First-principles data

With LDA, we obtain for RuCuP (F$\bar{4}$3m, #216) a cell volume per atom of 13 Å³/atom.

With HSE06, we obtain for Mg$_{3}$SnSi$_{2}$O$_{8}$ (C2/m, #12) (-1% (100) biaxial strain) a calculated E$_{gap}$ of 3.2 eV.

With HSE06, we obtain for VTiAs$_{2}$ (Pmc2$_{1}$, #26) a heat of formation of -0.8 eV per atom.

With PBEsol, we obtain for Cd3Hg2ZnTe6 (Cm) a cell volume per atom of 33 Å³/atom.

With r²SCAN, we obtain for Ba$_{2}$InP$_{2}$ (Cmc2$_{1}$, #36) a cell volume per atom of 32 Å³/atom.

With PBEsol, we obtain for Lu$_{5}$FeAg$_{4}$ (P4/mmm, #123) a net magnetization of 0.1 μB/atom.

With HSE06, we obtain for LiMoPO (Pmma, #51) (under biaxial strain of +2.4% in the (100) plane, other dimensions fixed) a calculated E$_{gap}$ of 0.0 eV.

Calculations on HfPd$_{4}$In$_{3}$ (R$\bar{3}$m, #166) with WC yield an electronic density of states near the Fermi level (within about 0.2 eV) of 0.480 states/eV per atom.

Calculations on Si$_{2}$CSn (Pmm2, #25) (at p = 4.5 GPa) with r²SCAN yield a unit-cell edge length b of 4.456 angstrom, a unit-cell parameter c of 7.059 angstrom, a theoretical density of 4.830 g/cm3, a ⟨d$_{NN}$⟩ of 2.179 angstrom, a longest C bond length in the first coordination shell of 2.229 angstrom and a relative volume change of -7.891 %.

Calculations on Cs4Au2AsP (Amm2) with PBEsol yield a cell volume per atom of 34 Å³/atom.

With GAM, we obtain for Nb$_{7}$Co$_{6}$ (R$\bar{3}$m, #166) a calculated E$_{gap}$ of 0.0 eV.

Calculations on Pb$_{2}$SnCdTe$_{4}$ (C2/m, #12) with PBEsol yield a cell volume per atom of 31 Å³/atom.